{"formula": "ZrHfN₂Se", "sg": "C2/m, #12", "xc": "PET-OMat-S (machine-learned potential)", "transverse elastic wave velocity in the polycrystal [km s⁻¹]": 3.166, "ΘD (elastic) [K]": 422.3}
{"formula": "AlFeMn", "sg": "P4/nmm, #129", "xc": "r2SCAN", "remark": "doubtful: it relaxed to a cell whose proportions differ from the given one's by over 8%", "density of states within about 0.2 eV of the Fermi energy [states/eV per atom]": 0.587, "spin polarization near EF [%]": 9.16, "largest atomic spin magnetic moment [μ_B]": 2.593}